Simulation summary

Q: What does r2SCAN with HSE06's shift give for Ge0.34Sb0.13Te0.23Se0.3 glass (remark: a learned potential made the glass)?
A: The refractive index at 1550 nm is 3.933.

Task: estimate the r2SCAN with HSE06's shift result for Ge0.24Sb0.19Te0.14Se0.43 glass (remark: a learned potential made the glass).
Answer: refractive index at 1550 nm 3.375